First-principles data

At the rev-vdW-DF2 level, TiWTa4Al18 (space group Cmmm) (remark: doubtful: it includes the strain energy of another functional's geometry) shows an excess enthalpy over a mechanical mixture of Fmmm TiTa<sub>2</sub>Al<sub>9</sub> and Fmmm WTa<sub>2</sub>Al<sub>9</sub> of -6.470 meV/atom.